DFT results

* Ga₃Ni₂CoGe [R3̄m]: r2SCAN meta-GGA net magnetic moment 0.00 μB per atom
* Cd4GeS6 [Cc]: HSE06 hybrid DFT net magnetic moment 0.00 μB per atom
* SnCaTe₂ [P4/mmm]: HSE06+D3 net magnetic moment 0.00 μB per atom
* InMgF₃ [Pm3̄m]: r²SCAN+rVV10 net magnetic moment 0.00 μB per atom